First-principles data

r²SCAN predicts that the iron niobium oxide Fe₂Nb₂O₇ (C2/m) has a net magnetic moment of 0.7 μB per atom.
HSE predicts that Y₂CuS₂Te₂O₁₄ (P-1) has a net magnetic moment of 0.0 μB per atom.